Crystal & Space group & Method & Band gap pressure coefficient [meV/GPa] & Calculated band-gap deformation potential dE_g/d ln V [eV] & Calculated direct band gap deformation potential ∂Eg,dir/∂ln V [eV] & Logarithmic derivative of the magnetic moment with respect to volume & Bulk modulus (K) [GPa] \\
\hline
ZnAlVO₄ & Imma & r2SCAN+U & -0.9 & 0.18 & 0.37 & 0.14 & 198 \\